Computed values

HgMn3S2Te2 (Cm)
functional: r2SCAN
volume: 27 Å³ per atom